Computed values

According to optB88-vdW//r2SCAN+rVV10, the reaction N-H* + Ir(acac)3 → N-Ir(acac)2* + Hacac (Ir(acac)3 = tris(acetylacetonato)iridium) on amorphous Si<sub>3</sub>N<sub>4</sub> with 4.3×10¹⁴ cm⁻² NH<sub>2</sub> and 4.3×10¹⁴ cm⁻² NH (2.33 nm² of surface per supercell) (remark: r2SCAN+rVV10 missed its lab check on barriers; its edge-sharing tetrahedra may be unusually reactive; one patch of a glass that a learned potential made; the slab has a lower form) has an activation energy E<sub>a</sub> referenced to the adsorbed state of 1.69 eV and an E<sub>TS</sub> relative to the separated reactants of 0.46 eV.
At the r2SCAN+rVV10 level, the reaction Ru(C6H6)(chd·H)* + H2 → RuH(C6H6)* + chd·H2 on amorphous WO3 with 4.1 OH per nm² (a model of tungsten's native oxide), carrying the product of O-H* + Ru(C6H6)(chd) → O-Ru(C6H6)(chd·H)* (1.46 nm² of surface per supercell) (remark: not checked against measurements; a lower path may exist; one patch of a glass that a learned potential made) shows an activation energy E<sub>a</sub> referenced to the adsorbed state of 0.62 eV and an E<sub>TS</sub> relative to the separated reactants of 0.54 eV.
At the optB88-vdW//r2SCAN+rVV10 level, the reaction Ru(cymene)* + H2 → Ru(H2)* + cymene on amorphous MoO3 with 4.1 OH per nm² (a model of molybdenum's native oxide), carrying the product of Ru(cymene)(chd) → Ru(cymene)* + chd (1.46 nm² of surface per supercell) (remark: not checked against measurements; a lower path may exist; from a constrained structure, not a true saddle; includes a rearrangement of the surface; one patch of a glass that a learned potential made; the precursor's own reaction is doubtful) shows an activation energy E<sub>a</sub> referenced to the adsorbed state of 1.07 eV.
According to r2SCAN+rVV10, the reaction C3H9Si* → CH3* + C2H6Si* at a full inhibitor layer of chlorotrimethylsilane (bound by SiMe3Cl → SiC3H9* + Cl*; 2.0 per nm²) on clean W(110) (1.48 nm² of surface per supercell) (remark: this method missed its lab check on layers' densities and losses) has an energy barrier of 0.70 eV.
According to ωB97M-V//r2SCAN+rVV10, the reaction O-H* + LaCp3 → O-La(C5H5)2* + CpH (LaCp3 = tris(cyclopentadienyl)lanthanum) on amorphous HfO2 with 6.7 OH per nm² (1.19 nm² cell) (remark: r2SCAN+rVV10 missed its lab check on barriers; one patch of a glass that a learned potential made) has an activation energy E<sub>a</sub> referenced to the adsorbed state of 0.62 eV and an E<sub>TS</sub> relative to the separated reactants of -1.13 eV.
According to rev-vdW-DF2//r2SCAN+rVV10, the reaction C4H9S* → C4H9* + S* at a full inhibitor layer of butanethiol (bound by BuSH → C4H9S* + ½ H2; 5.4 per nm²) on clean Pt(111) (1.67 nm² of surface per supercell) (remark: r2SCAN+rVV10 missed its lab check on layers' densities and losses; the reference surface relaxed to a lower form) has an energy barrier of 0.71 eV.
At the r2SCAN+rVV10 level, the reaction O-H* + MoO2(acac)2 → O-MoO2(acac)* + Hacac (MoO2(acac)2 = bis(acetylacetonato)dioxomolybdenum) at a full inhibitor layer of acetic acid (bound by AcOH + OH* → C2H3O2* + H2O; 5.4 per nm²) on amorphous Al<sub>2</sub>O<sub>3</sub> surface with an OH density of 7.2 nm⁻² (1.11 nm² of surface per supercell) (remark: not checked against measurements; crowded by its periodic images; one patch of a glass that a learned potential made; the inhibitors move aside, over an unknown barrier; the reference layer relaxed to a lower form; the slab has a lower form) shows an activation energy E<sub>a</sub> referenced to the adsorbed state of 2.72 eV.
According to HSE06-D3(BJ)//r2SCAN+rVV10, the reaction Ru(acac)2* + H2 → RuH(acac)* + Hacac on amorphous TiO2 with 4.1 OH per nm², carrying the product of O-H* + Ru(acac)3 → O-Ru(acac)2* + Hacac (1.46 nm² cell) (remark: not checked against measurements; one patch of a glass that a learned potential made; the precursor's own reaction is doubtful; the saddle covers only part of the step) has an activation energy E<sub>a</sub> referenced to the adsorbed state of 1.44 eV and an E<sub>TS</sub> relative to the separated reactants of 1.30 eV.
According to optB88-vdW//r2SCAN+rVV10, the reaction Hf(OiPr)4 → HfC12H28O4(H)* (in which the surface's Si-H bond parts, with what it took from the surface in brackets; Hf(OiPr)4 = tetraisopropoxohafnium) on Si(100)-(2×1):H with one H per dimer atom (2.36 nm² of surface per supercell) (remark: r2SCAN+rVV10 missed its lab check on barriers) has an activation energy E<sub>a</sub> referenced to the adsorbed state of 0.91 eV and an E<sub>TS</sub> relative to the separated reactants of -0.12 eV.
At the optB88-vdW//r2SCAN+rVV10 level, the reaction Ru(tmm)(CO)3 → Ru(tmm)(CO)2* + CO* (Ru(tmm)(CO)3 = tricarbonyl(trimethylenemethane)ruthenium) at a full inhibitor layer of butanoic acid (bound by nPrCOOH → C4H7O2* + ½ H2; 5.6 per nm²), less one molecule per cell, on bare TiN(100) (1.78 nm² cell) (remark: not checked against measurements; a higher saddle may lie on the way; from a constrained structure, not a true saddle; its electronic state is in doubt) shows an activation energy E<sub>a</sub> referenced to the adsorbed state of 2.60 eV.
According to rev-vdW-DF2//r2SCAN+rVV10, the reaction Mo(MeCp)(CO)(NO)* + H2 → Mo(MeCp)(CO)(NO)(H2) (which leaves the surface) on AlN(0001), with NH2 on three in four of the top Al atoms and NH3 on the rest, carrying the product of Mo(MeCp)(CO)2(NO) → Mo(MeCp)(CO)(NO)* + CO (1.00 nm² of surface per supercell) (remark: not checked against measurements; the polar slab has an unscreened field) has an activation energy E<sub>a</sub> referenced to the adsorbed state of 0.84 eV, an E<sub>TS</sub> relative to the separated reactants of 0.74 eV, a reaction energy with the products still adsorbed, referenced to the separated reactants of -0.03 eV, a ΔE<sub>rxn</sub> (separated reactants → separated products) of 0.48 eV and a desorption energy of the gaseous by-product of 0.51 eV.
According to r2SCAN+rVV10, the reaction Mo(NMe2)3* + H2 → MoH(NMe2)2* + HNMe2 on methylated amorphous SiO2 (a model of SiOCH), with 2.8 Si-CH3 and 1.4 OH per nm², carrying the product of O-H* + Mo(NMe2)4 → O-Mo(NMe2)3* + HNMe2 (1.45 nm² of surface per supercell) (remark: not checked against measurements; a bond of the adsorbed molecule is much longer than in the gas; one patch of a glass that a learned potential made; the reference surface isn't in its lowest form; the reference surface relaxed to a lower form; the slab may have a lower form) has an activation energy E<sub>a</sub> referenced to the adsorbed state of 1.17 eV.
At the rev-vdW-DF2//r2SCAN+rVV10 level, the reaction MoCl5 → MoCl5* (between the inhibitors) at a full inhibitor layer of butanal (bound by butanal → C4H7O* + ½ H2; 6.1 per nm²), less one molecule per cell, on clean Co(0001) (1.47 nm² of surface per supercell) (remark: not checked against measurements; the adsorbed precursor is ionized, so this holds only at about one per cell; the inhibitors move aside, over an unknown barrier; the reference layer relaxed to a lower form; the top may be a constrained point on the way into the layer) shows an activation energy E<sub>a</sub> referenced to the adsorbed state of 0.58 eV.
At the rev-vdW-DF2//r2SCAN+rVV10 level, the reaction Cl* + MoO2Cl2 → MoO2Cl3* (bound by one of its O in the place of that Cl) on Cu(100) with 0.5 ML Cl in fourfold hollows, c(2×2) (1.01 nm² of surface per supercell) (remark: r2SCAN+rVV10 missed its lab check on barriers; a higher saddle may lie on the way; the saddle may be that of another motion) shows an activation energy E<sub>a</sub> referenced to the adsorbed state of 0.85 eV and an E<sub>TS</sub> relative to the separated reactants of 0.51 eV.
At the HSE06-D3(BJ)//r2SCAN+rVV10 level, the reaction Ge-H* + Si2H6 → Ge-SiH3* + SiH4 on Ge(100)-(2×1):H with one H per dimer atom (1.28 nm² of surface per supercell) (remark: r2SCAN+rVV10 missed its lab check on barriers; other bonds change too) shows an activation energy E<sub>a</sub> referenced to the adsorbed state of 2.10 eV and an E<sub>TS</sub> relative to the separated reactants of 1.54 eV.
At the HSE06-D3(BJ)//r2SCAN+rVV10 level, the reaction MoOCl3* + H2 → MoHCl3(OH)* on amorphous Ta2O5 with 4.7 OH per nm², carrying the product of O-H* + MoOCl4 → O-MoOCl3* + HCl (1.27 nm² cell) (remark: not checked against measurements; one patch of a glass that a learned potential made; the precursor's own reaction is doubtful; the slab has a lower form) shows an activation energy E<sub>a</sub> referenced to the adsorbed state of 2.06 eV, an E<sub>TS</sub> relative to the separated reactants of 1.95 eV and an adsorbed-product state energy with respect to the isolated reactants (with annealing of the surface) of 0.38 eV.
At the HSE06-D3(BJ)//r2SCAN+rVV10 level, the reaction O-H* + Hf(NEtMe)4 → O-Hf(NEtMe)3* + HNEtMe (Hf(NEtMe)4 = tetrakis(ethylmethylamido)hafnium) on hydroxylated wurtzite ZnO(0001), with 5.6 bridging OH per nm² (1.08 nm² cell) (remark: r2SCAN+rVV10 missed its lab check on barriers; crowded by its periodic images; includes a rearrangement of the surface; other bonds change too; the polar slab has an unscreened field) shows an activation energy E<sub>a</sub> referenced to the adsorbed state of 0.62 eV.
According to rev-vdW-DF2//r2SCAN+rVV10, the reaction MoO2(acac)2 → C10H13MoO6* + H* (by C-H scission, with the H going to the surface's N; MoO2(acac)2 = bis(acetylacetonato)dioxomolybdenum) on clean c-TaN(100), distorted (1.54 nm² of surface per supercell) (remark: r2SCAN+rVV10 missed its lab check on barriers; a structure isn't fully relaxed; crowded by its periodic images; its electronic state is in doubt; other bonds change too; the adsorbed molecule has a nearly broken bond; the ideal slab's distortion is peculiar to this cell) has an activation energy E<sub>a</sub> referenced to the adsorbed state of 1.05 eV.
According to rev-vdW-DF2//r2SCAN+rVV10, the reaction C2H5* + H2 → C2H6 + H* at a full inhibitor layer of iodoethane (bound by EtI → C2H5* + I*; 2.6 per nm²) on bare Mo(110) (1.54 nm² cell) (remark: r2SCAN+rVV10 missed its lab check on layers' densities and losses; a lower path may exist; the saddle may be that of another motion) has an activation energy E<sub>a</sub> referenced to the adsorbed state of 0.54 eV, an E<sub>TS</sub> relative to the separated reactants of 0.48 eV and a maximum barrier from a local minimum on the reaction path of 1.33 eV.
At the rev-vdW-DF2//r2SCAN+rVV10 level, the reaction Mo(cht)(CO)2* + H2 → MoH(CO)2(cht·H)* on Cu2O(100) with 5.6 bridging OH per nm² (a model of copper's native oxide), carrying the product of Mo(cht)(CO)3 → Mo(cht)(CO)2* + CO (1.43 nm² of surface per supercell) (remark: not checked against measurements; the reference surface relaxed to a lower form) shows an activation energy E<sub>a</sub> referenced to the adsorbed state of 1.19 eV, an E<sub>TS</sub> relative to the separated reactants of 1.10 eV and a reaction energy with the products still adsorbed, referenced to the separated reactants of 0.57 eV.
According to r2SCAN+rVV10, the reaction Ru(EtCp)2 → Ru(EtCp)* + EtCp* (Ru(EtCp)2 = bis(ethylcyclopentadienyl)ruthenium) at a full inhibitor layer of aniline (bound by aniline → C6H6N* + ½ H2; 3.3 per nm²) on clean Ru(10-10) (0.92 nm² of surface per supercell) (remark: not checked against measurements; crowded by its periodic images; from a constrained structure, not a true saddle; r2SCAN+rVV10's magnetism here may be an artefact; the inhibitors move aside, over an unknown barrier) has an activation energy E<sub>a</sub> referenced to the adsorbed state of 5.85 eV.
According to rev-vdW-DF2//r2SCAN+rVV10, the reaction Ge-H* + Ru(tmm)(CO)3 → Ge-Ru(CO)3(tmm·H)* (Ru(tmm)(CO)3 = tricarbonyl(trimethylenemethane)ruthenium) on Si<sub>0.5</sub>Ge<sub>0.5</sub>(100) with OH on each dimer's Si and H on its Ge, on alternate sides of the row (1.22 nm² of surface per supercell) (remark: r2SCAN+rVV10 missed its lab check on barriers; one random arrangement of the alloy) has an activation energy E<sub>a</sub> referenced to the adsorbed state of 1.58 eV and an E<sub>TS</sub> relative to the separated reactants of 1.03 eV.